Calculated properties

the gas-phase reaction GeMe2(OH)2 → GeMe2(OH) + OH was studied in PBE0-D3(BJ) (remark: not checked against measurements), where its bond dissociation enthalpy at 298 K equals 435.0 kJ/mol and its reaction entropy at 298 K and 1 bar equals 164 J/(mol K).
Al-doped orthorhombic Pbcn HfO$_2$ with 6.25% of cation sites doped and charge-compensating O vacancies on 1.56% of O sites (clamped to the polar phase's (111) plane at +1% biaxial strain, in its own lowest orientation, one quasi-random Hf30Al2O63 cell) was studied in GGA-PBEsol (remark: not checked against measurements), where its shortest edge of the pseudocubic cell equals 4.970 Å, its middle edge of the pseudocubic cell equals 5.130 Å and its longest edge of the pseudocubic cell equals 5.486 Å.
Within HSE06 + one-dimensional multiphonon theory, As$_\text{O}$ in monoclinic HfO$_2$ (P2$_1$/c) (on the O site with 4 Hf neighbours at a mean 2.20 Å, net spin 0 μB at charge +3 and 1 μB at charge +2, in a metastable form at charge +2) (remark: it has rearranged away from the named sites; one charge is never the lowest (negative U); from an extrapolated curve; near or past the s-wave limit, so it only shows fast capture; such values missed their lab check badly, and real capture can be far faster) is found to have a direct multiphonon capture cross-section at 300 K (electron capture at charge +3) of 4.7e-14 cm², a direct multiphonon capture cross-section at 150 K (electron capture at charge +3) of 7.5e-14 cm², a direct multiphonon capture cross-section at 450 K (electron capture at charge +3) of 3.9e-14 cm², a direct multiphonon capture coefficient at 300 K (electron capture at charge +3) of 4.4e-07 cm³/s and an activation energy of the capture cross-section near 300 K (electron capture at charge +3) of -0.01 eV.
the reaction Si2H6* + Cl* → SiH3SiH2* + HCl* on Si-terminated CoSi2(111) was studied in rev-vdW-DF2 (remark: not checked against measurements; an adsorbed state has a lower form, perhaps behind a barrier; a bond is so stretched that an adsorbate may be little more than its pieces), where its reaction energy (each species adsorbed separately) equals -0.36 eV.
Within PBEsol + Landauer transport, interstitial F at the asymmetric 70° grain boundary (10 -6 -4 1)/(8 -6 -2 -9) in hcp Ru (site ranked 57 of 79 from the most stable by a learned potential, 0.99 solute atoms per nm²) (remark: the same calculation in r2SCAN missed its lab check on pure metals' clean boundaries; it moved off that site as it relaxed) is found to have a specific resistance added to the clean boundary's of 0.024 fΩ m², a specific resistance of 0.786 fΩ m², a mean electron reflection probability (incident from the (10 -6 -4 1) grain) of 52.4 %, a mean electron reflection probability (incident from the (8 -6 -2 -9) grain) of 58.1 % and a Landauer conductance per area of 0.7027 ×10¹⁵ S/m².
One N2 molecule in ZrO$_2$ glass (at one cell's bottleneck, in a ring of 5 Zr and 5 O atoms, centred 1.2 Å from the nearest atom of the undisturbed glass, closest contact N to O 2.25 Å, at the transition state) was studied in r2SCAN+rVV10 (remark: a learned potential made the glass; bonds of the glass change; for the intact gas, which may also react with the glass; a lower path may be missing), where its Bader charge of the molecule equals -0.21 e, its bond length in the molecule equals 1.129 Å, its largest displacement of an atom of the glass equals 1.41 Å, its strain energy of the glass equals 2.50 eV and its strain energy that stays once the gas is removed equals 0.10 eV.
aqueous Ge-Si oxidation by CH3CO3H (SiGe cluster model: GeH(SiH$_3$)$_2$-SiH$_3$) (3 further explicit waters, etchant at 1 mol/L, one-step oxidation) was studied in LC-ωPBE-D3(BJ)/SMD//B3LYP-D4 (remark: this method missed its lab check; ωB97M-V's barriers for Ge and SiGe are far above those from measured etch rates), where its Gibbs energy barrier at 25 °C (largest rise from the reactants or any minimum reached first) equals 130.3 kJ/mol and its log10 of the Eyring rate per bond in s⁻¹ (25 °C, 1 mol/L of etchant) equals -10.0.
MeSO3H adsorbed on hydroxylated α-Al2O3(0001), with 15.3 bridging OH per nm² (coverage 0.73 per nm², intact) was studied in r2SCAN+rVV10 (remark: at best metastable, as a reacted form is lower in r2SCAN+rVV10), where its net Bader charge on the adsorbate equals -0.01 e and its vacuum level shift on adsorption equals -0.35 eV.
Site-exchange disorder in Mo$_3$Si (Pm$\bar{3}$n) (long-range order parameter 0.89, where 1 is ordered and 0 random) was studied in GGA-PBEsol, where its typical distance from Si to the nearest Si equals 4.18 Å, its typical distance from Si to the nearest Mo equals 2.69 Å and its typical distance from Mo to the nearest Mo equals 2.42 Å.
Within transition-state theory on PBE0-D3(BJ), the gas-phase reaction SnH3(NEtMe) → SnH4 + MeN=CHMe (remark: not checked against measurements) is found to have a log10 of the high-pressure rate constant in s⁻¹ (200 °C) of -13.9, a log10 of the high-pressure rate constant in s⁻¹ (300 °C) of -9.1 and a log10 of the high-pressure rate constant in s⁻¹ (400 °C) of -5.8.
Within transition-state theory on rev-vdW-DF2//r2SCAN+rVV10, H2 adsorbed on a full inhibitor layer of HCOOH (bound by HCOOH + OH* → CHO2* + H2O; 1.4 per nm²) on methylated a-SiO$_2$ slab modeling SiOCH, bearing 2.8 Si-CH$_3$ groups and 1.4 OH groups per nm² (1.45 nm² cell) (remark: r2SCAN+rVV10 missed its lab check on layers' densities and losses; one patch of a glass that a learned potential made; the slab may have a lower form) is found to have a Arrhenius activation energy of molecular desorption (250 °C) of 0.00 eV, a log10 of the rate constant of molecular desorption in s⁻¹ (150 °C) of 12.0, a log10 of the rate constant of molecular desorption in s⁻¹ (250 °C) of 12.1, a log10 of the rate constant of molecular desorption in s⁻¹ (350 °C) of 12.1 and a log10 of the rate constant of molecular desorption in s⁻¹ (450 °C) of 12.0.
the gas-phase dissociative electron attachment e⁻ + SiMe3(OtBu) → SiMe2(OtBu) + CH3⁻ was studied in r2SCAN-D4//ωB97X-D3(BJ) (remark: not checked against measurements), where its thermochemical threshold energy at 0 K equals 3.75 eV.